First-principles data

* PdCo2Sn4 (C2/m): r²SCAN N(E) within ~0.2 eV of E$_F$ 0.590 states/eV per atom